DFT results

1. HfN(100) slab, initially bare, with F surface coverage of 4.9 atoms per square nanometre, removal of one surface atom as HfF(g), 0.81 nm² slab cell: r2SCAN+rVV10 (remark: not checked against measurements; an upper bound; r2SCAN+rVV10's magnetism here may be an artefact) lowest removal energy found among the sites, with any ligands supplied by the surface 7.84 eV